First-principles data

Crystal & Space group & experimental value & Theory & Result \\
\hline
CsLaMo$_{2}$O$_{8}$ (cesium lanthanum molybdenum oxide) & P-3m1, No. 164 & - & r²SCAN & EFG V$_{zz}$ (Cs) -4.83 ×10²¹ V/m²; EFG asymmetry (Cs) 0.00; absolute value of eQV_zz/h at the cesium nucleus 0.400 MHz; highest zero-field quadrupole resonance frequency of the Cs nuclei 0.086 MHz; EFG V$_{zz}$ (La) -10.1 ×10²¹ V/m²; EFG asymmetry (La) 0.00 \\
C$_{12}$H$_{10}$Br$_{2}$Se$_{2}$ & P2$_{1}$, No. 4 & - & HSE06 & calculated min. direct gap 2.43 eV; calculated E$_{g}$ (with SOC) 2.39 eV \\
CuO (copper oxide) & C2/m, No. 12 & CuO (C2/c): density 6.5 g/cm³ (298 K) & r²SCAN & ρ$_{calc}$ 6.72 g cm⁻³ \\
La$_{2}$Sc$_{2}$Ge$_{2}$C & I4/mmm, No. 139 & - & r²SCAN & Sc–C nearest-neighbor distance 2.25 Å; La–C nearest-neighbor distance 2.63 Å; Sc–Ge nearest-neighbor distance 3.01 Å \\